## clean Rh(111), Cl atom (bonded to Si, and to Rh of the surface; one of 2 alike) of intact adsorbed SiMeCl3, adsorbed at a surface density of 1.01 × 10¹⁴ per cm²
r2SCAN on r2SCAN+rVV10 geometries results
remark: at best metastable, as a reacted form is lower
atoms-in-molecules (AIM) charge on Cl in the ground state: -0.72 e
q$_{Bader}$(Cl) with the core hole (hole charge included): -0.11 e
Bader electrons gained by the adsorbate upon core-hole creation (overestimates the charge transfer): 0.42